We ran MACE-MPA-0 (machine-learned potential) on tetragonal CoPd4Al5 (space group P4/mmm, No. 123) and found that its bulk modulus K is 160 GPa.
When tetragonal Sc4ZrAg (space group P4/mmm, No. 123) is calculated with HSE06, the volume is 23.5 A^3/atom.
When orthorhombic Li2MgCl4 (space group Cmmm, No. 65) is calculated with HSE06, the mass per unit volume is 2.171 g/cm3, the mean distance to the closest neighbouring atom is 2.513 Å, the cell length a is 7.311 Å, the lattice constant b is 10.38 Å, the c is 3.629 Å and the first-shell ⟨d⟩ at the Cl site is 2.553 Å.
When cubic Sr2NiO4 (space group Fd-3m, No. 227) is calculated with PBEsol, the E_form is -1.59 eV per atom.
When orthorhombic Ti6W5Al (space group Immm, No. 71) (-1.5% uniaxial strain along [100]) is calculated with PBEsol, the density of states within about 0.4 eV of the Fermi energy is 1.130 states/eV per atom, the strain energy is 1.916 meV/atom and the σ_uniaxial (tensile > 0) is -1.926 GPa.
When Sn9Si7 (space group P3m1) (+0.75% biaxial strain in the (0001) plane) is calculated with r2SCAN, the cell length a is 4.307 Å, the c is 28.30 Å, the mass per unit volume is 4.620 g/cm3, the mean distance to the closest neighbouring atom is 2.589 Å, the shortest Si–neighbor distance in the first coordination shell is 2.349 Å and the longest Si–neighbour distance in the first coordination sphere is 2.636 Å.
When orthorhombic NaBiTi2O6 (space group Cmm2, No. 35) (on the lattice of NaBiSn2O6) is calculated with PBEsol (remark: doubtful), the effective mass of electrons is 1.03 m_e.
When monoclinic ordered La4YSbSe0.5S1.5 (space group C2/m, No. 12) is calculated with PET-OMat-S (machine-learned potential), the volume is 30.5 A^3/atom.